{"compound": "CeAu4Si2", "space_group": "Cmmm", "system": "biaxially strained by +1.5% in the (100) plane", "method": "SevenNet-l3i5 (machine-learned potential)", "average volume per atom [A^3/atom]": 19}